Calculations on W replacing Nb (WNb) in KLi4NbO5 (space group P-1) with r²SCAN with HSE06 band edges yield a number of unpaired electrons in the +1 charge state of 0.00, a number of unpaired electrons in the 0 charge state of 1 and a number of unpaired electrons in the -1 charge state of 2.
Calculations on a vacant Sb site (VSb) in InSbSe (space group Cm) (2a position with (x, y, z) = (0.68, 0, 0.56)) with r²SCAN+rVV10 with HSE06 band edges yield a number of unpaired electrons in the +1 charge state of 0.00, a number of unpaired electrons in the 0 charge state of 1 and a number of unpaired electrons in the -1 charge state of 0.00.